Calculated properties

| crystal | space group | case | method | result |
|---|---|---|---|---|
| Mg2Cu2BeSi | Ama2 | - | r²SCAN | E_f -0.17 eV/atom |
| ThCl4 | #141 | no spin | r2SCAN+rVV10 | elastic shear modulus 20.5 GPa; elastic modulus (E) 52.6 GPa |
| UNpWB6 | #55 | - | r²SCAN | V/N 10.9 Å³ per atom |
| GdNb2B2H4 | Cmmm | - | r²SCAN | E_f -0.56 eV/atom |